formula	symmetry	case	method	compression modulus [GPa]
MoSn2	P6222	-	MACE-MPA-0 (machine-learned potential)	96
PbGe7	#25	-	GFN1-xTB (tight binding)	59
ordered Sb2Se0.5Te2.5	#1	-	PET-OMat-S+D3(BJ) (machine-learned potential)	33
SnPb3O	#221	on the lattice of Ca3SnO	r2SCAN+rVV10	109